Q: What does PBE+U give for Na2LiFe6F18 (P321)?
A: The formation energy is -2.7 eV/atom.

Q: What does PBEsol give for O6PbSnSr2 (No. 123)?
A: The formation energy is -2.0 eV/atom.